DFT results

crystal	symmetry	system	theory	remark	strain-induced change in total energy [meV atom⁻¹]
Ta5Nb	P2/m, no. 10	+2.4% uniaxial strain along [001], other dimensions held	revPBE	doubtful: it includes the strain energy of another functional's geometry	-16.75